Computed values

HSE06 predicts that Al on La's site in hexagonal La2O3 (space group P-3m1) (charge -1, spin 1/2, about Cs symmetry, nucleus: La with 7 O at 2.37 to 2.83 Å, 3.9 Å from the atom with the most spin) (remark: hardly checked against measurements for such a metal; the cell is far too small for this state; the orbital term is left out, and may be large; the isotropic part lacks core polarization) has an eigenvalue of the ¹³⁹La hyperfine interaction tensor with the smallest absolute value of -3.72 MHz, a ¹³⁹La A-tensor principal component (intermediate in magnitude) of -12.9 MHz and a lanthanum-139 principal hyperfine constant Azz (largest in magnitude) of -14.3 MHz.